{"compound": "Ba2NiCu", "space_group": "R3m", "system": "(11-20) surface, 8.6 Å film", "method": "DFT (r2SCAN)", "work function [eV]": 2.4}
{"compound": "Ti2HfSb", "system": "slab cut parallel to the (001) plane, about 8 Å thick (on the ordered crystal's own axes)", "method": "DFT-PBEsol", "work function [eV]": 4.0}